First-principles data

* In2ScBa in P4/mmm, #123, constrained to the BaYIn2 lattice: r²SCAN+SOC density of states within about 0.2 eV of the Fermi energy 0.758 states/eV per atom, mean carrier speed at the Fermi energy 4.231 10⁵ m/s
* V2ZrC2 in R-3m, #166, constrained to the TaV2C2 lattice: PBEsol density of states within about 0.2 eV of the Fermi energy 0.452 states/eV per atom